Computed values

- LiSAF (LiSAF): DFT (PBE) calculated band gap 7.33 eV; vs experimental value: optical gap 10.4 eV (optical absorption edge)
- baddeleyite-type hafnium oxide, on the r2SCAN structure: G0W0@r2SCAN calculated band gap 6.25 eV; vs experimental value: band gap 5.7 eV (monoclinic)